Simulation summary

With r2SCAN, we obtain for La2Nb2N5 in C2/m an absorption of a small sphere in water (400 to 700 nm) of 6.8 μm²/μm³ and an absorption of a small sphere in water (700 to 1350 nm) of 6.0 μm²/μm³.
With HSE06, we obtain for C11H6N2O in P21/c a computed least direct gap of 3.79 eV and a computed band gap with spin-orbit coupling of 3.79 eV.
Calculations on Cr2VMoO6 in R3 with r²SCAN+U yield an other spins edge below the valence band top of 1.10 eV and an other spins edge above the conduction band bottom of 0.42 eV.
Calculations on C40 vanadium disilicide in P6222 with r2SCAN yield a site moments (V) of 0.18 μB.
With r²SCAN+U, we obtain for Li2V6O15 in C2/m a formation energy of -2.38 eV/atom.
Calculations on Sc5Rh4Ga in P4/mmm with r2SCAN yield a mean Bader basin volume (Sc) of 10.4 Å³, a mean Bader basin volume (Rh) of 23.5 Å³ and a mean Bader basin volume (Ga) of 23.6 Å³.
Calculations on Zr3CuZn3 in Imm2 with r2SCAN yield a mean Bader basin volume (Zr) of 16.9 Å³, a mean Bader basin volume (Cu) of 17.1 Å³ and a mean Bader basin volume (Zn) of 18.8 Å³.
With r2SCAN, we obtain for MgAg5Al2 in I4/mmm a wavelength (dip in reflectance) of 690 nm and a reflectance (dip in reflectance) of 60 %.
With HSE06, we obtain for Ca2AlTaO6 in P21/c a computed least direct gap of 5.96 eV, a computed band gap with spin-orbit coupling of 5.80 eV and a computed least direct gap with spin-orbit coupling of 5.89 eV.
Calculations on Ca2SiO3Cl2 in I4/m with r2SCAN yield an electron density of states mass of 0.49 m_e, an effective density of conduction states at 300 K of 8.6e+18 per cm³, a distance to the next conduction band of 0.55 eV, a hole mass of 6.5 m_e, a hole density of states mass of 5.5 m_e and an effective density of valence states at 300 K of 3.3e+20 per cm³.
With r²SCAN+U+rVV10, we obtain for Cs2CuVCl6 in P-3m1 a hole mass (in the ab plane) of 20 m_e and a hole mass (along c) of 19 m_e.
With r2SCAN, we obtain for TbYO2(O2) in Cm an electron mass (along [10−1]) of 0.61 m_e, an electron mass (along b) of 1.8 m_e and an electron mass (at 2° from [101]) of 11 m_e.